First-principles data

ordered Mg0.75Zn0.25Te [I-42m] by r2SCAN+rVV10 → ρ 4.19 g/cc, ΔE vs. competing phases 12 meV atom⁻¹, atomisation energy per atom 3.02 eV atom⁻¹
Ag2BiO3 [Pnn2] by r2SCAN+rVV10 → ρ 8.74 g/cc, ΔE vs. competing phases -4 meV atom⁻¹, atomisation energy per atom 3.58 eV atom⁻¹
Ca2Fe2O7 [Fd-3m] by r2SCAN → ρ 4.23 g/cc, ΔE vs. competing phases 89 meV atom⁻¹, atomisation energy per atom 5.02 eV atom⁻¹, total DOS at the Fermi energy 0.10 per eV per atom
Be2Si2As3P [C2] by r2SCAN → ρ 3.73 g/cc, ΔE vs. competing phases 4 meV atom⁻¹, atomisation energy per atom 3.94 eV atom⁻¹
AgCuHgSiSe4 [Pc] by r2SCAN+rVV10 → ρ 6.27 g/cc, ΔE vs. competing phases 12 meV atom⁻¹, atomisation energy per atom 3.28 eV atom⁻¹
ZnRuO4 [P2/c] by r2SCAN+U → ρ 6.00 g/cc, ΔE vs. competing phases 97 meV atom⁻¹
Zr3SnO8 [I-42m] by r2SCAN → ρ 6.32 g/cc, ΔE vs. competing phases 54 meV atom⁻¹, atomisation energy per atom 6.79 eV atom⁻¹
CaAg2O4 [I4_1/a] by r2SCAN → ρ 5.99 g/cc, ΔE vs. competing phases -63 meV atom⁻¹, atomisation energy per atom 3.84 eV atom⁻¹
Sm2RuIr3 [P6_3/mmc] by r2SCAN → ρ 14.87 g/cc, ΔE vs. competing phases -13 meV atom⁻¹, total DOS at the Fermi energy 0.66 per eV per atom
Sc2Nb3Si3 [Amm2] by r2SCAN+rVV10 → ρ 5.47 g/cc, ΔE vs. competing phases 27 meV atom⁻¹, atomisation energy per atom 6.15 eV atom⁻¹, total DOS at the Fermi energy 0.38 per eV per atom
scheelite SrWO4 [I4_1/a] by r2SCAN → ρ 6.33 g/cc, ΔE vs. competing phases -122 meV atom⁻¹, atomisation energy per atom 6.41 eV atom⁻¹; vs lab value: density 6.372 g/cm³ (tetragonal, X-ray)
Hf8C2N3 [C2/m] by r2SCAN → ρ 13.10 g/cc, ΔE vs. competing phases 90 meV atom⁻¹, atomisation energy per atom 7.40 eV atom⁻¹, total DOS at the Fermi energy 0.37 per eV per atom
Ba2ZnWO6 [Fm-3m] by r2SCAN+U → ρ 7.67 g/cc, ΔE vs. competing phases -17 meV atom⁻¹
Fe2Co5Si [Pbam] by r2SCAN → ρ 8.21 g/cc, ΔE vs. competing phases 91 meV atom⁻¹, atomisation energy per atom 4.88 eV atom⁻¹, total DOS at the Fermi energy 0.53 per eV per atom
TmCu4Ag [F-43m] by r2SCAN → ρ 10.16 g/cc, ΔE vs. competing phases -51 meV atom⁻¹, total DOS at the Fermi energy 0.56 per eV per atom
Sc16Cu32Ga15N [Im-3m] by PBEsol → ρ 7.04 g/cc, ΔE vs. competing phases 117 meV atom⁻¹, total DOS at the Fermi energy 0.39 per eV per atom